Formula, Symmetry, experimental value, Functional, Result
Cu2MgSnSe4 (copper magnesium tin selenide), I-4, -, Boltzmann equation in the hybrid HSE06, "share of the lattice thermal conductivity that is tunnelling between modes at 300 K by the Boltzmann equation in HSE06 2.42 %; ratio of the best direction's lattice thermal conductivity to the worst's at 300 K by the Boltzmann equation in HSE06 1.07; lattice thermal conductivity in its worst direction at 300 K by the Boltzmann equation in HSE06 4.01 W/(m K); mean width of the phonons, as a share of their frequency, in HSE06 at 300 K 2.4 %; mean lattice thermal conductivity in HSE06 at 300 K 4.1 W/(m K)"
double perovskite MoNiBa2O6, Fm-3m, -, Boltzmann equation in the hybrid HSE06, "share of the lattice thermal conductivity that is tunnelling between modes at 300 K by the Boltzmann equation in HSE06 5.05 %; mean width of the phonons, as a share of their frequency, at 300 K by the Boltzmann equation in HSE06 1.64 %"
chalcopyrite-type BeSiP2, -, -, Boltzmann equation in the hybrid HSE06, "share of the lattice thermal conductivity that is tunnelling between modes at 300 K by the Boltzmann equation in HSE06 0.39 %; ratio of the best direction's lattice thermal conductivity to the worst's at 300 K by the Boltzmann equation in HSE06 1.05; lattice thermal conductivity in its worst direction at 300 K by the Boltzmann equation in HSE06 136.34 W/(m K); mean width of the phonons, as a share of their frequency, in HSE06 at 300 K 0.2 %; mean lattice thermal conductivity in HSE06 at 300 K 138.65 W/(m K)"
Cu2SiSe3, Cc, -, Boltzmann equation in the hybrid HSE06, "share of the lattice thermal conductivity that is tunnelling between modes at 300 K by the Boltzmann equation in HSE06 8.59 %; ratio of the best direction's lattice thermal conductivity to the worst's at 300 K by the Boltzmann equation in HSE06 1.38; lattice thermal conductivity in its worst direction at 300 K by the Boltzmann equation in HSE06 1.67 W/(m K); mean width of the phonons, as a share of their frequency, at 300 K by the Boltzmann equation in HSE06 5.43 %; mean lattice thermal conductivity in HSE06 at 300 K 1.95 W/(m K)"
wurtzite boron phosphide, P63mc, "BP (cubic, F-43m): thermal conductivity = 500 W/(m K) (298 K)", Boltzmann equation in the hybrid HSE06, "share of the lattice thermal conductivity that is tunnelling between modes at 300 K by the Boltzmann equation in HSE06 0.01 %; ratio of the best direction's lattice thermal conductivity to the worst's at 300 K by the Boltzmann equation in HSE06 1.24; lattice thermal conductivity in HSE06 at 300 K in the worst direction 408.1 W/(m K); mean width of the phonons, as a share of their frequency, at 300 K by the Boltzmann equation in HSE06 0.14 %; mean lattice thermal conductivity at 300 K by the Boltzmann equation in HSE06 472.32 W/(m K)"
chalcopyrite zinc silicon phosphide, I-42d, -, Boltzmann equation in the hybrid HSE06, "share of the lattice thermal conductivity that is tunnelling between modes at 300 K by the Boltzmann equation in HSE06 0.57 %; ratio of the best direction's lattice thermal conductivity to the worst's at 300 K by the Boltzmann equation in HSE06 1.03; lattice thermal conductivity in its worst direction at 300 K by the Boltzmann equation in HSE06 27.21 W/(m K); mean width of the phonons, as a share of their frequency, at 300 K by the Boltzmann equation in HSE06 0.62 %; mean lattice thermal conductivity in HSE06 at 300 K 27.5 W/(m K)"
zinc-blende gallium phosphide, F-43m, "thermal conductivity = 77 W/(m K) (zincblende, 298 K)", Boltzmann equation in the hybrid HSE06, "share of the lattice thermal conductivity that is tunnelling between modes at 300 K by the Boltzmann equation in HSE06 0.38 %; ratio of the best direction's lattice thermal conductivity to the worst's at 300 K by the Boltzmann equation in HSE06 1.00; lattice thermal conductivity in its worst direction at 300 K by the Boltzmann equation in HSE06 106.43 W/(m K); mean width of the phonons, as a share of their frequency, at 300 K by the Boltzmann equation in HSE06 0.56 %; mean lattice thermal conductivity in HSE06 at 300 K 106.4 W/(m K)"
CaFe2O4-type strontium indate, -, -, Boltzmann equation in the hybrid HSE06, "share of the lattice thermal conductivity that is tunnelling between modes at 300 K by the Boltzmann equation in HSE06 6.84 %; ratio of the lattice thermal conductivity in HSE06 at 300 K in the best direction to that in the worst 2.1; lattice thermal conductivity in HSE06 at 300 K in the worst direction 4.56 W/(m K); mean width of the phonons, as a share of their frequency, in HSE06 at 300 K 2.2 %; mean lattice thermal conductivity at 300 K by the Boltzmann equation in HSE06 6.40 W/(m K)"
chalcopyrite MgSiAs2, I-42d, -, Boltzmann equation in the hybrid HSE06, "share of the lattice thermal conductivity that is tunnelling between modes at 300 K by the Boltzmann equation in HSE06 0.63 %; ratio of the best direction's lattice thermal conductivity to the worst's at 300 K by the Boltzmann equation in HSE06 1.00; lattice thermal conductivity in its worst direction at 300 K by the Boltzmann equation in HSE06 19.94 W/(m K); mean width of the phonons, as a share of their frequency, at 300 K by the Boltzmann equation in HSE06 0.53 %; mean lattice thermal conductivity in HSE06 at 300 K 19.97 W/(m K)"
HfCuTlSe3, Cmcm, -, Boltzmann equation in the hybrid HSE06, "share of the lattice thermal conductivity that is tunnelling between modes at 300 K by the Boltzmann equation in HSE06 20.41 %; ratio of the best direction's lattice thermal conductivity to the worst's at 300 K by the Boltzmann equation in HSE06 4.50; lattice thermal conductivity in its worst direction at 300 K by the Boltzmann equation in HSE06 0.25 W/(m K); mean width of the phonons, as a share of their frequency, at 300 K by the Boltzmann equation in HSE06 6.76 %; mean lattice thermal conductivity in HSE06 at 300 K 0.759 W/(m K)"
half-Heusler titanium nickel tin, F-43m, "thermal conductivity = 8 W/(m K) (half-Heusler, 298 K, total, approximate, steady state)", Boltzmann equation in the hybrid HSE06, "share of the lattice thermal conductivity that is tunnelling between modes at 300 K by the Boltzmann equation in HSE06 0.00 %; ratio of the best direction's lattice thermal conductivity to the worst's at 300 K by the Boltzmann equation in HSE06 1.00; lattice thermal conductivity in HSE06 at 300 K in the worst direction 17.9 W/(m K); mean width of the phonons, as a share of their frequency, at 300 K by the Boltzmann equation in HSE06 0.60 %; mean lattice thermal conductivity at 300 K by the Boltzmann equation in HSE06 17.89 W/(m K)"
SnBeCu2Te4, I-4, -, Boltzmann equation in the hybrid HSE06, "share of the lattice thermal conductivity that is tunnelling between modes at 300 K by the Boltzmann equation in HSE06 0.77 %; ratio of the best direction's lattice thermal conductivity to the worst's at 300 K by the Boltzmann equation in HSE06 1.09; lattice thermal conductivity in its worst direction at 300 K by the Boltzmann equation in HSE06 7.63 W/(m K); mean width of the phonons, as a share of their frequency, in HSE06 at 300 K 1.2 %; mean lattice thermal conductivity in HSE06 at 300 K 8.1 W/(m K)"